Sc₈PtIn₂₃ (P4/mmm) was studied in r2SCAN, where its net magnetic moment equals 0.00 μB per atom.